| compound | case | functional | remark | result |
|---|---|---|---|---|
| Si(100)-p(2×2) (clean, buckled dimers) | surface Si atom (bonded to 3 Si, and to Si of the adsorbate; 0.2 Å below the adsorbate-free surface's top heavy atom) beside the adsorbed product of the step SiMe3Cl → SiMe3* + Cl*, coverage 0.85 per nm² | r2SCAN+rVV10 | the product may have lower forms | shortest bond length Si-Si 2.36 Å; longest bond length Si-Si 2.41 Å; bond length Si-Si (to the adsorbate) 2.35 Å |
| TiSi2(001) (Strukturbericht C54, clean surface) | surface Si atom (bonded to 2 Si and 3 Ti, and to 2 C of the adsorbate; 0.1 Å below the adsorbate-free surface's top heavy atom) beside intact adsorbed CoCp(CO)2, coverage 0.64 per nm² | r2SCAN+rVV10 | the thin slab distorts; the surface is metastable, as it has a lower form; at best metastable, as a reacted form is lower; a bond of the surface opens | shortest bond length Si-Si 2.48 Å; longest bond length Si-Si 2.55 Å; shortest bond length Si-Ti 2.50 Å; longest bond length Si-Ti 2.71 Å; shortest bond length Si-C (to the adsorbate) 1.88 Å; longest bond length Si-C (to the adsorbate) 2.17 Å |